Ag3CuIn4Te8 in P-4, thallium-for-indium substitution (site 2 of 3), 1 out of 8 by r2SCAN+SOC (remark: doubtful: it includes the strain energy of another functional's geometry) -> energy of substitution 0.82 eV